DFT results

- Si-I, Zn-Zn pair (Zn_Si–Zn_Si), charge -1, spin 1/2, about C2h symmetry, nucleus: Si with 4 Si at 2.33 to 2.36 Å, 2.33 Å from the atom with the most spin, mean of 4 alike: DD-PBE0 on HSE06 geometries (remark: probably depends on the cell's size) Voronoi spin population of the atom 0.005 electrons
- 4H-SiC, Co at an interstitial site, 4H polytype, charge +1, spin 1, about C3v symmetry, nucleus: Si with 4 C at 1.87 to 1.88 Å, 3.96 Å from the atom with the most spin, mean of 3 alike: HSE06 Voronoi spin population of the atom 0.015 electrons, l = 0 projected spin population in the atom's PAW sphere 0.004 electrons, p-projected spin magnetization within the atom's PAW sphere 0.010 electrons
- monoclinic HfO2 (P21/c), N substitutional on O, charge +2, spin 1/2, on the O site with 3 Hf at a mean 2.08 Å, about C1 symmetry, nucleus: Hf with 7 O at 2.05 to 2.27 Å, 3.1 Å from the atom with the most spin: r2SCAN on HSE06 geometries Voronoi spin population of the atom 0.006 electrons
- α-quartz SiO2, Al-As pair (Al_Si–As_Si), charge +1, spin 1/2, about C1 symmetry, nucleus: Si with 4 O at 1.59 to 1.68 Å, 1.68 Å from the atom with the most spin: r2SCAN on HSE06 geometries (remark: HSE06, which gave the structure, may spread the hole too far) Voronoi spin population of the atom -0.011 electrons